Computed values

When Mg3Pd2Zn4 in C2/m is calculated with DFT (r2SCAN), the ε″ (interband, 3 eV) is 10 and the ε″ (interband, 5 eV) is 3.8.

We ran DFT (r2SCAN) on BaNi9As5 in No. 194 and found that its ε″ (interband, 0.5 eV) is 46, its ε″ (interband, 0.75 eV) is 32, its ε″ (interband, 1 eV) is 23, its ε″ (interband, 1.25 eV) is 24, its ε″ (interband, 1.5 eV) is 24 and its ε″ (interband, 2 eV) is 17.

When MgTiPt in No. 164 is calculated with DFT (r2SCAN), the ε″ (interband, 0.5 eV) is 74, the ε″ (interband, 0.75 eV) is 48, the ε″ (interband, 1 eV) is 35, the ε″ (interband, 1.25 eV) is 30, the ε″ (interband, 1.5 eV) is 26 and the ε″ (interband, 2 eV) is 23.

When Sr2Sn3Ge in Imm2 is calculated with DFT (r2SCAN), the ε″ (interband, 3 eV) is 9.8 and the ε″ (interband, 5 eV) is 5.8.

When SrMgCuSi2 in No. 119 is calculated with DFT (r2SCAN), the ε″ (interband, 3 eV) is 12 and the ε″ (interband, 5 eV) is 7.9.

We ran DFT (r2SCAN) on La6InBi in No. 123 and found that its ε″ (interband, 3 eV) is 11 and its ε″ (interband, 5 eV) is 7.0.

When MgGa2P2 in No. 194 is calculated with DFT (r2SCAN), the ε″ (interband, 3 eV) is 11 and the ε″ (interband, 5 eV) is 15.

We ran DFT (r2SCAN) on Os2MnAl in No. 225 and found that its ε″ (interband, 3 eV) is 27 and its ε″ (interband, 5 eV) is 11.